Relaxed structures from a DFT study of these cases:
- bulk tetragonal (P42/nmc) HfO2; clamped to the polar phase's lattice in its (100) plane, pseudocubic indices, fourfold axis in the plane along the polar phase's long axis
- bulk rock-salt TaN; stress-free
- a shorted capacitor of tetragonal (P42/nmc) HfO2 (100) between Ta-ended TaN(111) electrodes; 8 cation planes thick, clamped to the polar phase's lattice, pseudocubic indices, fourfold axis in the plane along the polar phase's long axis, rock-salt TaN strained to fit the film, abrupt single-domain model

They can include metastable forms, forms that only their symmetry keeps from distorting, and reference structures, such as a clean host or a free molecule. Many lattices were held, and may come from another functional. Learned potentials proposed many of the starting structures, and made any amorphous part.

A periodic stack of film and electrode (48 Hf, 30 N, 96 O and 40 Ta atoms), relaxed in r2SCAN+rVV10 with its third lattice vector free:
214
Lattice="5.2214 0 0 0 15.0354 0 2.543 -4.413 31.1192" pbc="T T T"
Hf 5.05 5.046 0.074
Hf 0.251 9.919 0.214
O 3.771 3.623 1.047
O 1.162 3.692 0.99
O 4.265 8.512 1.047
O 3.876 11.128 1.05
O 3.592 1.095 1.149
O 1.716 8.803 1.123
O 1.297 13.778 1.123
O 1.091 6.274 1.192
O 0.975 1.169 1.321
O 3.676 6.068 1.29
O 3.908 13.654 1.28
O 1.281 11.291 1.393
Hf 4.93 2.487 2.315
Hf 2.385 4.775 2.335
Hf 2.764 10.028 2.444
Hf 5.16 12.502 2.384
Hf 2.515 -0.158 2.482
Hf 5.179 7.375 2.554
O 0.894 3.624 3.562
O 3.498 3.612 3.599
O 3.684 8.61 3.61
O 4.335 11.121 3.636
O 4.195 1.143 3.682
O 1.58 6.083 3.723
O 1.08 8.601 3.692
O 1.072 13.592 3.695
O 4.201 6.162 3.816
O 3.676 13.679 3.752
O 1.611 1.012 3.865
O 1.772 11.018 3.904
Hf 2.667 7.379 4.938
Hf 5.259 -0.096 4.955
Hf 2.635 2.347 4.988
Hf 5.27 4.897 4.997
Hf 5.365 9.91 4.982
Hf 2.678 12.432 5.038
O 4.198 3.586 6.15
O 1.591 3.679 6.138
O 4.258 8.614 6.147
O 3.679 1.103 6.227
O 1.647 8.676 6.19
O 3.744 11.142 6.229
O 1.6 13.686 6.221
O 4.224 13.653 6.239
O 1.058 1.136 6.296
O 3.668 6.133 6.275
O 1.064 6.156 6.253
O 1.108 11.163 6.314
Hf 2.621 -0.112 7.511
Hf 5.204 2.395 7.49
Hf 2.588 4.903 7.501
Hf 5.212 7.399 7.503
Hf 2.646 9.913 7.477
Hf 5.242 12.419 7.503
O 3.654 3.616 8.7
O 1.031 3.674 8.665
O 3.677 8.618 8.663
O 1.078 8.656 8.723
O 1.084 13.665 8.734
O 3.689 13.661 8.74
O 1.601 1.126 8.802
O 4.212 1.129 8.77
O 1.595 6.141 8.798
O 4.205 6.142 8.791
O 1.641 11.134 8.814
O 4.234 11.161 8.777
Hf 5.28 -0.13 10.013
Hf 2.675 2.381 10.014
Hf 5.276 4.893 10.032
Hf 2.672 7.42 10.018
Hf 5.311 9.913 10.003
Hf 2.676 12.425 10.021
O 1.624 3.689 11.138
O 4.245 8.605 11.125
O 1.599 -1.366 11.226
O 4.212 -1.371 11.235
O 1.062 1.119 11.324
O 3.659 1.137 11.321
O 4.206 3.621 11.256
O 1.038 6.139 11.343
O 3.649 6.152 11.325
O 1.604 8.671 11.269
O 1.046 11.153 11.344
O 3.677 11.176 11.324
Hf 5.172 2.317 12.517
Hf 2.555 4.886 12.536
Hf 5.165 7.43 12.531
Hf 2.559 9.992 12.525
Hf 2.586 -0.158 12.567
Hf 5.193 12.449 12.574
O 6.174 3.749 13.539
O 3.553 8.54 13.522
O 3.534 -1.565 13.664
O 6.145 -1.172 13.653
O 3.626 3.614 13.827
O 6.231 8.688 13.837
O 4.239 1.046 13.862
O 1.648 1.224 13.883
O 1.556 6.125 13.895
O 4.165 6.167 13.87
O 4.255 11.067 13.89
O 1.628 11.253 13.88
Hf 5.226 4.801 14.942
Hf 2.612 7.518 14.949
Hf 5.551 0.003 15.184
Hf 2.866 2.255 15.174
Hf 5.484 10.051 15.197
Hf 2.95 12.289 15.198
O 1.465 3.504 16.08
O 4.079 8.782 16.06
O 1.743 -1.396 16.224
O 4.354 -1.336 16.237
O 4.143 1.198 16.371
O 4.074 3.763 16.395
O 6.157 5.938 16.45
O 3.549 6.348 16.422
O 1.453 8.54 16.412
O 1.537 11.111 16.392
O 1.548 1.069 16.499
O 4.167 11.227 16.512
Hf 2.507 4.812 17.272
Hf 5.102 7.483 17.269
Hf 3 -0.259 17.529
Hf 5.638 -2.462 17.558
Hf 5.396 2.275 17.651
Hf 2.79 10.072 17.707
O 3.584 2.651 18.778
O 6.269 4.017 18.775
O 3.658 8.312 18.765
O 6.194 9.674 18.829
O 3.547 5.438 18.946
O 6.157 6.908 18.972
Ta 4.364 -2.112 20.091
Ta 1.739 -0.624 20.101
Ta 4.379 0.918 20.071
Ta 1.839 2.415 20.13
Ta 4.453 9.91 20.13
Ta 1.733 11.401 20.12
Ta 4.453 3.945 20.2
Ta 1.814 8.381 20.245
Ta 1.8 5.431 20.277
Ta 4.422 6.903 20.264
N 3.517 -0.577 21.436
N 3.542 11.377 21.429
N 6.15 0.953 21.525
N 3.602 2.431 21.467
N 3.558 5.41 21.547
N 3.553 8.417 21.518
N 6.102 -2.128 21.571
N 6.155 3.914 21.594
N 6.144 6.918 21.649
N 6.166 9.895 21.601
Ta 4.234 -2.139 22.902
Ta 1.91 -0.638 22.939
Ta 4.246 0.917 22.91
Ta 1.941 2.376 22.986
Ta 4.24 3.889 23.007
Ta 4.234 9.932 22.976
Ta 1.929 11.421 22.994
Ta 1.963 5.395 23.091
Ta 4.224 6.929 23.056
Ta 1.948 8.435 23.079
N 5.282 -0.62 24.081
N 5.313 2.384 24.136
N 5.309 5.412 24.164
N 5.292 8.457 24.195
N 5.283 11.436 24.168
N 2.547 0.846 24.417
N 2.556 -2.116 24.456
N 2.523 3.859 24.513
N 2.516 6.922 24.544
N 2.508 9.942 24.519
Ta 5.924 -2.102 25.596
Ta 3.608 -0.611 25.634
Ta 5.917 0.871 25.572
Ta 5.872 3.892 25.605
Ta 5.868 6.929 25.629
Ta 3.586 2.346 25.653
Ta 3.58 5.39 25.67
Ta 3.571 8.428 25.738
Ta 5.868 9.936 25.697
Ta 3.581 11.383 25.721
N 6.971 -0.58 26.998
N 6.923 2.344 27.017
N 6.888 5.419 27.009
N 6.899 -3.642 27.072
N 4.329 -2.115 27.144
N 4.313 0.889 27.137
N 4.295 3.856 27.147
N 6.86 8.407 27.103
N 4.272 6.901 27.168
N 4.249 9.897 27.257
Ta 6.116 -2.088 28.42
Ta 6.039 0.882 28.394
Ta 6.082 3.836 28.428
Ta 5.988 6.853 28.428
Ta 3.492 -0.633 28.457
Ta 3.441 2.425 28.499
Ta 3.372 5.328 28.454
Ta 3.423 -3.582 28.574
Ta 3.368 8.393 28.571
Ta 6.044 9.903 28.592
O 6.948 -0.538 29.658
O 6.834 5.425 29.661
O 6.887 8.214 29.841
O 4.209 0.991 29.901
O 6.88 2.237 29.86
O 4.179 6.752 29.864
Hf 4.804 -2.275 31.085
Hf 5.154 2.956 31.088
Hf 5.14 8.248 31.058
Hf 7.61 10.554 31.108
